Calculated properties

We ran r2SCAN on selenospinel Rh$_{2}$CuSe$_{4}$ (at 20 GPa) and found that its D(E) averaged from about 0.4 eV below to about 0.4 eV above E$_{F}$ is 0.390 states/eV per atom. When PtCoSi$_{2}$ (#6) (at 3 GPa) is calculated with LDA, the D(E) averaged from about 0.4 eV below to about 0.4 eV above E$_{F}$ is 0.256 states/eV per atom. We ran LAK on Nb$_{2}$CN (#166) and found that its D(E) averaged from about 0.4 eV below to about 0.4 eV above E$_{F}$ is 0.290 states/eV per atom. When W6ZnSiSe6 (P-6) (+2.25% uniaxial strain along [0001]) is calculated with PBE, the D(E) averaged from about 0.4 eV below to about 0.4 eV above E$_{F}$ is 0.317 states/eV per atom, the E(ε) − E(0) is 7.517 meV atom⁻¹ and the applied uniaxial stress (σ > 0 for tension) is 5.644 GPa. When ordered Hf$_{0.5}$Zr$_{1.5}$Cu (#10) (+3% shear strain between [001] and [010]) is calculated with PBEsol, the D(E) averaged from about 0.4 eV below to about 0.4 eV above E$_{F}$ is 0.695 states/eV per atom. When ordered SnS$_{1.75}$Te$_{0.25}$ (#156) (+1.5% biaxial strain in the (0001) plane) is calculated with PBE+D3(BJ), the D(E) averaged from about 0.4 eV below to about 0.4 eV above E$_{F}$ is 0.151 states/eV per atom, the E(ε) − E(0) is 4.032 meV atom⁻¹ and the mean in-plane normal stress in the tension-positive convention is 1.909 GPa. When PdPtCoMn (#25) is calculated with PBEsol, the D(E) averaged from about 0.4 eV below to about 0.4 eV above E$_{F}$ is 1.039 states/eV per atom and the largest local magnetic moment (spin contribution) is 3.568 Bohr magnetons. When MoB$_{2}$ (molybdenum diboride) (#194) (+2.25% uniaxial strain along [1-100]) is calculated with PBE, the D(E) averaged from about 0.4 eV below to about 0.4 eV above E$_{F}$ is 0.285 states/eV per atom. We ran LDA on Si$_{5}$C$_{7}$ (#38) (at 1.5 GPa) (remark: doubtful) and found that its D(E) averaged from about 0.4 eV below to about 0.4 eV above E$_{F}$ is 0.181 states/eV per atom. When SnVS$_{4}$ (#10) (-0.75% biaxial strain in the (100) plane) is calculated with PBE+D3(BJ) (remark: not the ground state), the D(E) averaged from about 0.4 eV below to about 0.4 eV above E$_{F}$ is 0.502 states/eV per atom, the largest local magnetic moment (spin contribution) is 0.803 Bohr magnetons, the E(ε) − E(0) is 0.935 meV atom⁻¹ and the mean in-plane normal stress in the tension-positive convention is -1.127 GPa. When Ti2ZrMoS8 (C2/m) is calculated with PBEsol, the D(E) averaged from about 0.4 eV below to about 0.4 eV above E$_{F}$ is 0.403 states/eV per atom. We ran PBEsol on MoSiC2 (P3m1) (+1.5% biaxial strain in the (11-20) plane) and found that its D(E) averaged from about 0.4 eV below to about 0.4 eV above E$_{F}$ is 0.448 states/eV per atom, its E(ε) − E(0) is 6.152 meV atom⁻¹ and its mean in-plane normal stress in the tension-positive convention is 6.257 GPa.